DFT results

La2SbSe (P4/mmm) | optB88-vdW | density of states within about 0.4 eV of the Fermi energy 0.476 states/eV per atom
Ni-Ti-Cu-Al compound Ni2Ti3Cu3Al2 (Pm) | r²SCAN | volumetric mass density 6.241 g cm⁻³ | average nearest-neighbor distance 2.587 Å | unit-cell edge length a 3.859 Å | unit-cell edge length b 3.845 Å | c-axis length 9.270 Å | β (conventional cell) 102.0 deg
Fe3Al2Si (iron aluminum silicide) (P-3m1) | r²SCAN (remark: doubtful: the cells may be in different spin or electronic states, so their differences needn't come from the stated change) | spin polarisation near the Fermi level -66.00 % | highest spin magnetic moment among all atomic sites 0.735 μ_B | orbital part of the moment on the most strongly magnetic element 0.018 μ_B
C18H14O2Se2 (P-1) | r²SCAN+D3(BJ) | unit-cell edge length a 3.859 Å | unit-cell edge length b 10.03 Å | c-axis length 10.79 Å | volumetric mass density 1.825 g cm⁻³ | average nearest-neighbor distance 1.174 Å | shortest Se nearest-neighbour distance 1.870 Å
NaGeSb (P63mc) | r²SCAN | atomic volume 27.8 Å³/atom
Pb2NbSnO6 (lead niobium tin oxide) (P4/mmm) | r²SCAN (remark: doubtful: two programs disagree under PBEsol) | c-axis length 8.167 Å
Zr4FeNiBi2 (Pm) | DFT-LDA (remark: doubtful: it includes the strain energy of another functional's geometry) | ΔH_f -0.33 eV per atom
BaIn (Pm-3m) | GGA-PBEsol | ΔH_f -0.42 eV per atom
Ba-Cu-Zn-Al compound BaCuZnAl (R3m) | SevenNet-0 (machine-learned potential) | B_0 42 GPa
C4H8N2O4 (C2/m) | rVV10 (remark: doubtful) | m_h* (harmonic average over directions) 5.260 mₑ
Pd-Au-Ag compound PdAu4Ag3 (I4/mmm), -1.2% isotropic strain within the (001) plane | HSE | density of states within about 0.2 eV of the Fermi energy 0.263 states/eV per atom | strain energy 1.678 meV per atom | mean in-plane stress σ_∥ (positive = tensile) -1.225 GPa
Ta-Ru-Co compound Ta2RuCo3 (R-3m) | PET-OMat-S (machine-learned potential) (remark: without LO-TO splitting) | highest phonon wavenumber at q = 0 (without LO–TO splitting) 349 cm⁻¹
MgBeMn2Te4 (magnesium beryllium manganese telluride) (Cm), +4.5% [010] uniaxial strain, lateral dimensions fixed | r²SCAN | conduction-band effective mass 2.35 mₑ
Ti5Ru4Al (P4/mmm) | r²SCAN | atomic volume 14.7 Å³/atom
Fe-Ga compound Fe7Ga3 (C2/m) | GGA-PBEsol | speed of sound (longitudinal, polycrystalline) 5.632 km/s | speed of sound (shear waves, polycrystal) 2.765 km/s | θ_D from the mean sound velocity 406.6 K
Hf-Fe-Zr compound HfFe4Zr (F-43m), -2% uniaxial deformation along [001] | r²SCAN+rVV10 | atomic volume 14.4 Å³/atom